When the (11-20) surface of RuPdSi4 (R-3m) (8.1 Å film) is calculated with DFT (PBEsol), the workfunction is 4.74 eV.
We ran DFT (PBE) on the (11-20) face of C₂HfTa (R-3m) (4.8 Å slab) and found that its workfunction is 3.83 eV.
When the (001) face of Ca₂InN (Cmcm) (7.5 Å slab) is calculated with DFT (PBE), the workfunction is 3.12 eV.
We ran DFT (PBEsol) on the (001) face of B20 nickel monosilicide (P2₁3) (4.5 Å slab) and found that its workfunction is 4.80 eV. Experiment gives NiSi (Pnma) a work function of 4.84 eV.
When the (111) surface of delta-TiH2 (Fm-3m) (10.2 Å film) is calculated with DFT (PBE), the workfunction is 4.16 eV.
When the (001) face of Co₃Fe₂ (I4/mmm) (14.2 Å slab) is calculated with DFT (PBE), the workfunction is 4.08 eV.
When the (10-11) surface of SiSn (R-3m) (10.7 Å film, hydrogen-capped) is calculated with DFT (PBE), the workfunction is 3.89 eV.
When the (100) face of CaMnSi (P4/nmm) (5.9 Å slab) is calculated with DFT (PBE), the workfunction is 3.16 eV.
When the (100) face of lutetium nickel borocarbide (I4/mmm) (5.1 Å slab) is calculated with AM05, the workfunction is 3.90 eV.
We ran DFT (PBE) on the (11-20) surface of TaNb3Mo2 (P-3m1) (9.1 Å film) and found that its workfunction is 4.57 eV.
We ran BLYP on the (10-10) face of N₃Ti₂Zr (P-3m1) (8.0 Å slab) and found that its workfunction is 3.23 eV.
We ran PBE+rVV10L on the (110) face of gold (Im-3m) (6.9 Å slab) and found that its workfunction is 5.23 eV. In the lab, Au (fcc, Fm-3m) shows a work function of 5.2 eV (single crystal, (110) face).
When a two-dimensional structure of HSn₃ is calculated with MS2 (remark: doubtful), the workfunction is 4.70 eV.
We ran DFT (PBE) on a (110) film of RuAl (about 11 Å thick) and found that its workfunction is 4.71 eV.
When the (11-20) face of CNTaTi (R3m) (7.7 Å slab) is calculated with DFT (PBE), the workfunction is 3.63 eV.
When a two-dimensional structure of S₂Se₂SnZr (Pm) (2L) is calculated with PBE+D3(BJ) (remark: doubtful), the workfunction is 5.84 eV.